DFT results

Compound & Symmetry & Functional & Result \\
\hline
NaRaCuF$_6$ & P312 & r²SCAN shifted to the HSE06 gap & refractive index at long wavelengths 1.52; electronic permittivity 2.31; refractive index at 589 nm 1.54; birefringence at long wavelengths 0.010; birefringence at 589 nm 0.012; Abbe number 28 \\
RbHgICl2 & Pmmn & r²SCAN+rVV10 shifted to the HSE06 gap & refractive index at long wavelengths 1.94; electronic permittivity 3.75; refractive index at 589 nm 2.01; birefringence at long wavelengths 0.326; birefringence at 589 nm 0.390; Abbe number 18 \\
SrThNb2O8 & I-4 & r²SCAN shifted to the HSE06 gap & refractive index at long wavelengths 2.05; electronic permittivity 4.19; refractive index at 589 nm 2.09; birefringence at long wavelengths 0.063; birefringence at 589 nm 0.068; Abbe number 37 \\
Te$_2$O$_3$F$_2$ & P-1 & r²SCAN+rVV10 shifted to the HSE06 gap & refractive index at long wavelengths 2.03; electronic permittivity 4.10; refractive index at 589 nm 2.08; birefringence at long wavelengths 0.100; birefringence at 589 nm 0.120; Abbe number 26 \\
tin sesquiselenide (Sn$_2$Se$_3$) & Cc & r²SCAN+rVV10 shifted to the HSE06 gap & refractive index at long wavelengths 3.09; electronic permittivity 9.53; refractive index at 589 nm 3.41; birefringence at long wavelengths 0.331; birefringence at 589 nm 1.071; onset of direct absorption at 1 per μm 1.61 eV \\
RbHCl & P2$_1$/c & r²SCAN+rVV10 shifted to the HSE06 gap & refractive index at long wavelengths 1.47; electronic permittivity 2.16; refractive index at 589 nm 1.49; birefringence at long wavelengths 0.018; birefringence at 589 nm 0.019; Abbe number 49 \\
Sr$_2$OBrCl & C2/m & r²SCAN+rVV10 shifted to the HSE06 gap & refractive index at long wavelengths 1.75; electronic permittivity 3.06; refractive index at 589 nm 1.78; birefringence at long wavelengths 0.037; birefringence at 589 nm 0.040; Abbe number 39 \\
WMo$_2$Te$_6$ & P-6m2 & r²SCAN+rVV10 shifted to the HSE06 gap & refractive index at long wavelengths 3.76; electronic permittivity 14.1; refractive index at 589 nm 4.76; birefringence at long wavelengths 0.826; birefringence at 589 nm 1.429; onset of direct absorption at 1 per μm 1.44 eV \\
BiSbTe3 & R3m & r²SCAN+rVV10 shifted to the HSE06 gap & refractive index at long wavelengths 5.49; electronic permittivity 30.1; refractive index at 589 nm 6.97; birefringence at long wavelengths 0.353; birefringence at 589 nm 1.835; onset of direct absorption at 1 per μm 0.85 eV \\
Rb$_2$CaCd$_2$O$_4$ & C2/m & r²SCAN shifted to the HSE06 gap & refractive index at long wavelengths 1.88; electronic permittivity 3.52; refractive index at 589 nm 1.96; birefringence at long wavelengths 0.203; birefringence at 589 nm 0.237; onset of direct absorption at 1 per μm 2.68 eV \\
La$_2$NpO$_6$ & C2/m & r²SCAN shifted to the HSE06 gap & refractive index at long wavelengths 2.26; electronic permittivity 5.10; refractive index at 589 nm 2.42; birefringence at long wavelengths 0.278; birefringence at 589 nm 0.465; onset of direct absorption at 1 per μm 2.43 eV \\
C10H14FN5O5 & P21 & r²SCAN+rVV10 shifted to the HSE06 gap & refractive index at long wavelengths 1.68; electronic permittivity 2.83; refractive index at 589 nm 1.71; birefringence at long wavelengths 0.267; birefringence at 589 nm 0.303; Abbe number 30 \\
CaBi$_4$S$_7$ & Cm & r²SCAN shifted to the HSE06 gap+SOC & refractive index at long wavelengths 3.38; electronic permittivity 11.5; refractive index at 589 nm 4.08; birefringence at long wavelengths 0.351; birefringence at 589 nm 0.439; onset of direct absorption at 1 per μm 1.17 eV \\
C$_8$H$_9$F$_8$N$_4$NiP & C2/c & r²SCAN+rVV10 shifted to the HSE06 gap & refractive index at long wavelengths 1.67; electronic permittivity 2.78; refractive index at 589 nm 1.70; birefringence at long wavelengths 0.128; birefringence at 589 nm 0.138; Abbe number 30 \\
Fr$_3$Li$_2$F$_5$ & Fmm2 & r²SCAN shifted to the HSE06 gap & refractive index at long wavelengths 1.56; electronic permittivity 2.45; refractive index at 589 nm 1.58; birefringence at long wavelengths 0.002; birefringence at 589 nm 0.002; Abbe number 74 \\
Rb$_2$HgMnBr$_6$ & C2/m & r²SCAN+U+rVV10 shifted to the HSE06 gap & refractive index at long wavelengths 2.02; electronic permittivity 4.10; refractive index at 589 nm 2.19; birefringence at long wavelengths 0.065; birefringence at 589 nm 0.091; onset of direct absorption at 1 per μm 2.61 eV \\